LaB (space group Cmcm) by r2SCAN+rVV10 => ρλ figure of merit along the worst transport axis 56.2 ×10⁻¹⁶ Ω m²
barium rhodium fluoride Ba₈Rh₂F (space group C2/m, No. 12) by r2SCAN+rVV10 => ρλ figure of merit along the worst transport axis 123 ×10⁻¹⁶ Ω m²
intermetallic La₄IrAg₂ (space group C2/m, No. 12) by r2SCAN meta-GGA => ρλ figure of merit along the worst transport axis 34.9 ×10⁻¹⁶ Ω m²
Zr4CS (space group C2/m) by r2SCAN meta-GGA => ρλ figure of merit along the worst transport axis 42.2 ×10⁻¹⁶ Ω m²
intermetallic Ba₄Al₅ (space group P6₃/mmc, No. 194) by r2SCAN meta-GGA => ρλ figure of merit along the worst transport axis 80.0 ×10⁻¹⁶ Ω m², charge-current spin polarization P_j 21 %
intermetallic YMn₃Ni₂ (space group Amm2, No. 38) by r2SCAN meta-GGA => ρλ figure of merit along the worst transport axis 29.6 ×10⁻¹⁶ Ω m²
calcium gallium germanide Ca₆Ga₂Ge (space group Immm, No. 71) by r2SCAN meta-GGA => ρλ figure of merit along the worst transport axis 148 ×10⁻¹⁶ Ω m²
intermetallic Ba₈Rh₂Pd (space group C2/m, No. 12) by r2SCAN meta-GGA => ρλ figure of merit along the worst transport axis 44.3 ×10⁻¹⁶ Ω m², charge-current spin polarization P_j 4 %
strontium zinc nitride Sr₄ZnN (space group C2/m, No. 12) by r2SCAN+rVV10 => ρλ figure of merit along the worst transport axis 144 ×10⁻¹⁶ Ω m²
intermetallic Y₃Zn₂In (space group P4/mmm, No. 123) by r2SCAN meta-GGA => ρλ figure of merit along the worst transport axis 27.3 ×10⁻¹⁶ Ω m²
intermetallic Ba₅Ag₂Sn (space group I4/mcm, No. 140) by r2SCAN meta-GGA => ρλ figure of merit along the worst transport axis 61.3 ×10⁻¹⁶ Ω m², charge-current spin polarization P_j -30 %
intermetallic Y₄RuIn₃ (space group P4/mmm, No. 123) by r2SCAN meta-GGA => ρλ figure of merit along the worst transport axis 25.6 ×10⁻¹⁶ Ω m²
intermetallic BaAl (space group R3̄m, No. 166) by r2SCAN+rVV10 => ρλ figure of merit along the worst transport axis 84.6 ×10⁻¹⁶ Ω m²
barium sulfide Ba₂S (space group P4/nmm, No. 129) by r2SCAN+rVV10 => ρλ figure of merit along the worst transport axis 706 ×10⁻¹⁶ Ω m²
intermetallic BaScPd (space group P4/nmm, No. 129) by r2SCAN meta-GGA => ρλ figure of merit along the worst transport axis 95.2 ×10⁻¹⁶ Ω m²